Computed values

[r2SCAN-D4//ωB97X-D3(BJ)] gas-phase dissociative ionization e⁻ + Mo(NtBu)2(NMe2)2 → Mo(NtBu)(NMe2)2⁺ + NtBu + 2 e⁻ (remark: not checked against measurements): thermochemical threshold energy at 0 K = 10.25 eV
[B2GP-PLYP-D3(BJ)//ωB97X-D3(BJ)] gas-phase dissociative electron attachment e⁻ + GeH3(SiMe3) → GeH3 + SiMe3⁻ (remark: not checked against measurements): thermochemical threshold energy at 0 K = 2.49 eV
[CCSD(T)//ωB97X-D3(BJ)] gas-phase dissociative ionization e⁻ + SiMe3(SH) → SiMe3⁺ + SH + 2 e⁻ (remark: not checked against measurements): thermochemical threshold energy at 0 K = 10.29 eV
[B2GP-PLYP-D3(BJ)//ωB97X-D3(BJ)] gas-phase dissociative ionization e⁻ + GaMe2(dmae) → GaMe2 + dmae⁺ (rearranged) + 2 e⁻, dmae: 2-dimethylaminoethoxo (remark: not checked against measurements): thermochemical threshold energy at 0 K = 9.64 eV
[CCSD(T)//ωB97X-D3(BJ)] gas-phase ion-pair formation e⁻ + B(OMe)2 → B(OMe)⁺ + OCH3⁻ + e⁻ (remark: not checked against measurements): thermochemical threshold energy at 0 K = 11.06 eV
[B2GP-PLYP-D3(BJ)//ωB97X-D3(BJ)] gas-phase dissociative ionization e⁻ + YCp3 → YCp2⁺ + Cp + 2 e⁻ (remark: not checked against measurements): thermochemical threshold energy at 0 K = 8.96 eV
[PBE0-D3(BJ)//ωB97X-D3(BJ)] dissociative ionization of gaseous HfH by electron impact to give Hf + H⁺ + 2 e⁻ (remark: not checked against measurements; an atom's spin-orbit lowering may be too small): thermochemical threshold energy at 0 K = 16.29 eV
[r2SCAN-D4//ωB97X-D3(BJ)] gas-phase ion-pair formation e⁻ + GeCl2(thf) → GeCl2⁻ + THF⁺ + e⁻, thf: tetrahydrofuran (remark: not checked against measurements): thermochemical threshold energy at 0 K = 8.21 eV
[PBE0-D3(BJ)//ωB97X-D3(BJ)] gas-phase dissociative electron attachment e⁻ + GeF4(NMe3) → GeF3(NMe3) + F⁻ (remark: not checked against measurements): thermochemical threshold energy at 0 K = 1.84 eV
[ωB97M-V//ωB97X-D3(BJ)] gas-phase dissociative electron attachment e⁻ + RhCp(CO)(N2) → RhCp(CO)⁻ + N2 (remark: not checked against measurements): thermochemical threshold energy at 0 K = -0.50 eV
[ωB97M-V//ωB97X-D3(BJ)] gas-phase dissociative ionization e⁻ + Co(MeCp)(CO)2 → Co(MeCp)(CO) + CO⁺ + 2 e⁻ (remark: not checked against measurements; the double hybrid and the other functionals disagree): thermochemical threshold energy at 0 K = 15.37 eV
[r2SCAN-D4//ωB97X-D3(BJ)] gas-phase dissociative electron attachment e⁻ + AlMe2Et → AlMeEt + CH3⁻ (remark: not checked against measurements): thermochemical threshold energy at 0 K = 3.37 eV
[r2SCAN-D4//ωB97X-D3(BJ)] gas-phase dissociative electron attachment e⁻ + NEt3 → NEt2 + C2H5⁻, parent molecule: triethylamine (remark: not checked against measurements): thermochemical threshold energy at 0 K = 3.14 eV
[ωB97M-V//ωB97X-D3(BJ)] gas-phase dissociative electron attachment e⁻ + InBr3(OMe2) → InBr3⁻ + Me2O (remark: not checked against measurements): thermochemical threshold energy at 0 K = -1.46 eV
[B2GP-PLYP-D3(BJ)//ωB97X-D3(BJ)] gas-phase dissociative ionization e⁻ + Ta(NtBu)(OH)2 → Ta(NtBu)(OH) + OH⁺ + 2 e⁻ (remark: not checked against measurements): thermochemical threshold energy at 0 K = 18.47 eV
[CCSD(T)//ωB97X-D3(BJ)] gas-phase dissociative ionization e⁻ + CH2FCH=CH2 → C2H3 + CH2F⁺ + 2 e⁻, parent molecule: 3-fluoropropene: thermochemical threshold energy at 0 K = 13.31 eV
[r2SCAN-D4//ωB97X-D3(BJ)] gas-phase negative ion formation via e⁻ + CS2 → CS⁻ + S (remark: not checked against measurements): thermochemical threshold energy at 0 K = 4.76 eV
[PBE0-D3(BJ)//ωB97X-D3(BJ)] dissociative attachment process e + PFCl2 → Cl⁻ + PFCl in the gas phase (remark: not checked against measurements): thermochemical threshold energy at 0 K = -0.08 eV
[ωB97M-V//ωB97X-D3(BJ)] gas-phase dissociative ionization e⁻ + AlMe(OSiH3) → Al(OSiH3) + CH3⁺ + 2 e⁻ (remark: not checked against measurements): thermochemical threshold energy at 0 K = 10.98 eV
[B2GP-PLYP-D3(BJ)//ωB97X-D3(BJ)] gas-phase dissociative ionization e⁻ + Si(NMe2)2(OMe) → Si(NMe2)2⁺ + OCH3 + 2 e⁻ (remark: not checked against measurements): thermochemical threshold energy at 0 K = 10.31 eV
[B2GP-PLYP-D3(BJ)//ωB97X-D3(BJ)] gas-phase dissociative electron attachment e⁻ + ZnCl(OMe) → Zn(OMe)⁻ + Cl (remark: not checked against measurements): thermochemical threshold energy at 0 K = 2.78 eV
[r2SCAN-D4//ωB97X-D3(BJ)] gas-phase dissociative electron attachment e⁻ + InF3(NHMe2) → InF2(NHMe2) + F⁻ (remark: not checked against measurements): thermochemical threshold energy at 0 K = 1.45 eV
[CCSD(T)//ωB97X-D3(BJ)] gas-phase dissociative electron attachment e⁻ + GeMe2Cl2 → GeMe2Cl⁻ + Cl (remark: not checked against measurements): thermochemical threshold energy at 0 K = 2.24 eV
[B2GP-PLYP-D3(BJ)//ωB97X-D3(BJ)] gas-phase negative ion formation via e⁻ + HCHO → HCO⁻ + H (remark: not checked against measurements): thermochemical threshold energy at 0 K = 3.42 eV